First-principles data

formula & space group & case & functional & result \\
\hline
InGaAl2O6 & R3, rhombohedral & neutral aluminum-on-indium antisite defect, 40-site supercell & HSE06@PBE & calculated maximum gap around the Fermi energy 4.691 eV; calculated energy gap between occupied and unoccupied states 4.691 eV \\
CdSnSb2 & R3m & (11-20) surface, 4.6 Å film & PBEsol & nearest-neighbor distance averaged over all atoms 2.748 angstrom; distance between the top and bottom atomic planes of the slab 3.327 angstrom; minimum nearest-neighbour distance 2.741 angstrom \\